B at the transition state for diffusion into the stepped Rh(211) surface (1.4 B atoms/nm², between its most stable site up to 2.15 Å deep and that 2.15 to 4.3 Å deep) was studied in rev-vdW-DF2, where its vertical offset of B above the highest atoms of the clean substrate equals -3.21 angstrom, its shortest d(B–Rh) equals 1.88 angstrom and its atoms-in-molecules (AIM) charge of boron equals 0.65 e. Within rev-vdW-DF2, the transition state for diffusion of B into the Al/Rh-terminated RhAl(110) surface (1.3 B atoms/nm², between its most stable site on the surface and that up to 2.15 Å deep) (remark: run without spin, though it may be magnetic) is found to have a vertical offset of B above the highest atoms of the clean substrate of 0.24 angstrom, a shortest d(B–Rh) of 2.00 angstrom, a shortest d(B–Al) of 2.01 angstrom and an atoms-in-molecules (AIM) charge of boron of -0.93 e. subsurface interstitial B under the Ir(100) surface (1.7 B atoms/nm², most stable site 2.15 to 4.3 Å deep) was studied in rev-vdW-DF2 (remark: the real surface reconstructs, unlike this one), where its vertical offset of B above the highest atoms of the clean substrate equals -3.68 angstrom, its shortest d(B–Ir) equals 2.06 angstrom and its atoms-in-molecules (AIM) charge of boron equals 0.36 e.